DFT results

| compound | symmetry | case | theory | remark | ratio of the diffusion coefficient of deuterium to that of hydrogen at 100 °C | ratio of the diffusion coefficient of deuterium to that of hydrogen at 400 °C | ratio of the diffusion coefficient of deuterium to that of hydrogen at 800 °C |
|---|---|---|---|---|---|---|---|
| iridium (Ir) | Fm-3m | H_i migration, over-barrier hopping only | r2SCAN + harmonic transition-state theory | this method missed its lab check on activation energies | 2.05 | 1.08 | 0.85 |
| Ti2CN | I41/amd | H_i migration, tunneling neglected, direction not specified | r2SCAN + harmonic transition-state theory | not checked against measurements; most of the impurity would be trapped at vacancies, so a measured diffusivity would be lower | 0.30 | 0.52 | 0.64 |
| molybdenum phosphide (MoP) | P-6m2 | H_i migration, tunneling neglected, direction not specified | r2SCAN + harmonic transition-state theory | not checked against measurements | 0.45 | 0.60 | 0.66 |
| nickel monosilicide (NiSi) | Pnma | H_i migration, tunneling neglected, direction not specified | r2SCAN + harmonic transition-state theory | not checked against measurements | 1.00 | 0.84 | 0.77 |
| trimolybdenum silicide (Mo3Si) | Pm-3n | H_i migration, over-barrier hopping only | r2SCAN + harmonic transition-state theory | not checked against measurements | 0.55 | 0.69 | 0.71 |
| RuTi | Pm-3m | H_i migration, over-barrier hopping only | r2SCAN + harmonic transition-state theory | not checked against measurements | 0.77 | 0.73 | 0.72 |
| ditungsten carbide (W2C) | P-31m | H_i migration, tunneling neglected, direction not specified | r2SCAN + harmonic transition-state theory | not checked against measurements; most of the impurity would be trapped at vacancies, so a measured diffusivity would be lower; reaching this path from the most stable site may cost more | 1.56 | 0.97 | 0.81 |
| Fe | Im-3m | H migration by the interstitial mechanism, ferromagnetic, no tunneling | RPBE + harmonic transition-state theory | this method missed its lab check on activation energies; rough, as the barrier is comparable to kT | 0.63 | 0.69 | 0.71 |
| ZrC | Fm-3m | H migration by the interstitial mechanism, no tunneling | r2SCAN + harmonic transition-state theory | not checked against measurements; most of the impurity would be trapped at vacancies, so a measured diffusivity would be lower | 0.24 | 0.45 | 0.58 |
| vanadium nitride (VN) | P-6m2 | H_i migration, tunneling neglected, direction not specified | r2SCAN + harmonic transition-state theory | not checked against measurements | 0.38 | 0.55 | 0.63 |
| Mo3Al | Pm-3n | H migration by the interstitial mechanism, no tunneling | r2SCAN + harmonic transition-state theory | not checked against measurements | 0.77 | 0.74 | 0.72 |